Computed values

According to PBEsol, Mg₂TiGeO₆ (No. 146) has an ω_max(Γ) of the simulation cell of 685.2 cm^-1 and a MgGeO₃–MgTiO₃ mixing energy (R32 endmembers as reference) of 4.602 meV per atom.

At the PET-OMat-S (machine-learned potential) level, Sn₃SiC₄ (No. 156) shows an ω_max(Γ) of the simulation cell of 1076 cm^-1.

At the PET-OMat-S (machine-learned potential) level, Cd₃FeO₄ (No. 69) (remark: not the ground state) shows an ω_max(Γ) of the simulation cell of 525.5 cm^-1.

At the GFN1-xTB (tight binding) level, Sn3Si5 (I-42m) shows an ω_max(Γ) of the simulation cell of 416.1 cm^-1.

According to GFN1-xTB (tight binding), Sn₅Si₃ (No. 215) has an ω_max(Γ) of the simulation cell of 354.4 cm^-1 and a mixing energy relative to Si and Sn in the Fd3̄m structure of 147.5 meV per atom.

At the PBE level, Ti₂GeO₆ (No. 21) shows an ω_max(Γ) of the simulation cell of 968.4 cm^-1.

According to LDA, HfSnC2 (P-4m2) has an ω_max(Γ) of the simulation cell of 728.3 cm^-1.

At the PET-MAD-S 1.6 (machine-learned potential) level, In₂AsP (No. 115) shows an ω_max(Γ) of the simulation cell of 299.4 cm^-1 and an InP–InAs mixing energy (F4̄3m endmembers as reference) of 3.074 meV per atom.